Calculated properties

compound; space group; functional; result; experimental value
PrN2; C2/c; r²SCAN; "D_calc 6.50 g/cm3; density of states at the Fermi energy 0.457 per eV per atom"; -
Rh2ScSb; Fm-3m; r²SCAN; "D_calc 9.36 g/cm3; energy above the convex hull of competing phases 66 meV per atom; cohesion energy 5.19 eV atom⁻¹; density of states at the Fermi energy 0.92 per eV per atom"; -
NiTi3S6; R-3; r²SCAN; "D_calc 3.82 g/cm3; energy above the convex hull of competing phases -2 meV per atom; cohesion energy 5.04 eV atom⁻¹; density of states at the Fermi energy 0.42 per eV per atom"; -
copper(I) oxide; Pn-3m; optB86b-vdW; D_calc 6.10 g/cm3; density = 6.14 g/cm³ (298 K)
ZnLi2Ge3; Pna21; r²SCAN; "D_calc 4.87 g/cm3; energy above the convex hull of competing phases 32 meV per atom; cohesion energy 2.94 eV atom⁻¹; density of states at the Fermi energy 0.05 per eV per atom"; -
lutetium chloride; P63/mmc; r2SCAN+D4; "D_calc 3.65 g/cm3; energy above the convex hull of competing phases 112 meV per atom"; LuCl3 (C2/m): density = 3.98 g/cm³
RhAuS2; C2/m; r²SCAN; "D_calc 8.21 g/cm3; energy above the convex hull of competing phases 84 meV per atom; cohesion energy 4.11 eV atom⁻¹"; -
lanthanum dichloride; I4/mmm; r²SCAN; "D_calc 4.42 g/cm3; energy above the convex hull of competing phases 54 meV per atom; cohesion energy 4.61 eV atom⁻¹; density of states at the Fermi energy 0.30 per eV per atom"; -
KLuTe2; R-3m; r2SCAN+rVV10; "D_calc 5.78 g/cm3; energy above the convex hull of competing phases -154 meV per atom; cohesion energy 4.20 eV atom⁻¹"; -
NaY2AgS4; P2/m; r²SCAN; "D_calc 4.13 g/cm3; cohesion energy 4.83 eV atom⁻¹"; -
Au3Cu2Sr; P6/mmm; GGA-PBEsol; "D_calc 12.01 g/cm3; density of states at the Fermi energy 0.47 per eV per atom"; -
AgInGeS4; I-4; r²SCAN; "D_calc 4.27 g/cm3; energy above the convex hull of competing phases -6 meV per atom"; -
PbPt2; Fd-3m; r2SCAN+rVV10; "D_calc 17.55 g/cm3; energy above the convex hull of competing phases 36 meV per atom; cohesion energy 5.27 eV atom⁻¹; density of states at the Fermi energy 0.42 per eV per atom"; -
BeZrB; I41md; r²SCAN; "D_calc 5.24 g/cm3; cohesion energy 5.85 eV atom⁻¹; density of states at the Fermi energy 0.41 per eV per atom"; -
Pb2Cs2O3; I213; r2SCAN+rVV10; "D_calc 6.63 g/cm3; energy above the convex hull of competing phases -48 meV per atom; cohesion energy 3.76 eV atom⁻¹"; -
ordered In0.5Ga0.5S; R3m; r2SCAN+rVV10; "D_calc 4.33 g/cm3; energy above the convex hull of competing phases 44 meV per atom; cohesion energy 3.65 eV atom⁻¹"; -
Cr3BiS6; C2/m; r²SCAN; "D_calc 4.44 g/cm3; energy above the convex hull of competing phases 20 meV per atom; cohesion energy 3.92 eV atom⁻¹"; -
Sc2CaS4; C2/m; r²SCAN; "D_calc 2.68 g/cm3; energy above the convex hull of competing phases 34 meV per atom; cohesion energy 5.38 eV atom⁻¹"; -
CsKLa2O4; C2/m; GGA-PBEsol; D_calc 5.46 g/cm3; -
sodium tin bromide; R3c; r2SCAN+rVV10; "D_calc 3.91 g/cm3; energy above the convex hull of competing phases 32 meV per atom; cohesion energy 3.00 eV atom⁻¹"; -
RuSc6Te2; P-62m; r²SCAN; "D_calc 5.23 g/cm3; energy above the convex hull of competing phases -12 meV per atom; cohesion energy 4.68 eV atom⁻¹; density of states at the Fermi energy 0.96 per eV per atom"; -
CuRbO; Cmcm; r2SCAN+rVV10; "D_calc 3.99 g/cm3; energy above the convex hull of competing phases 15 meV per atom; cohesion energy 3.66 eV atom⁻¹"; -
Tc4NbSc; F-43m; r²SCAN; "D_calc 8.99 g/cm3; energy above the convex hull of competing phases 124 meV per atom; cohesion energy 6.11 eV atom⁻¹; density of states at the Fermi energy 1.14 per eV per atom"; -
MnLiSe2; P4/mmm; r²SCAN; "D_calc 4.96 g/cm3; energy above the convex hull of competing phases 97 meV per atom; cohesion energy 3.39 eV atom⁻¹; density of states at the Fermi energy 0.35 per eV per atom"; -